trigonal SrPtPoO6 (space group P312) / rMS-RPBEl / electron band mass: 1.05 m_0
Hf5Se6Te4 (space group Cm), sheet, 2 layers / vdW-DF2 / electron work function: 5.2 eV
trigonal Mg6Rh2Pt (space group P-3m1) / DFT-r2SCAN / near-Fermi-level density of states (DOS, window half-width ≈ 0.4 eV): 0.306 states/eV per atom
Fe10O11 (space group P-1), Os substituting for Fe (site 3 of 5), 1 in 20 / DFT-PBEsol (remark: not the ground state) / substitution energy: 2.5 eV
(110)-oriented monoclinic Ir2CoGe4 surface (space group C2/m), t_film = 9.8 Å / SevenNet-l3i5 (machine-learned potential) / surface energy σ: 1.1 J/m^2
(111)-oriented L12 VCo3 surface, t_film = 8.0 Å / DFT-PBEsol (remark: doubtful) / surface energy σ: 3.0 J/m^2
PdAg3 (space group P63/mmc), neutral Pd-on-Ag antisite, 24-atom cell, Pd-rich / DFT-r2SCAN / formation energy E_f: 0.0 eV
Fe4Pd4Ni5, (100)-oriented film, thickness ≈ 9 Å, indices referred to the ordered cell / HISS / total magnetic moment per atom: 1.4 Bohr magnetons per atom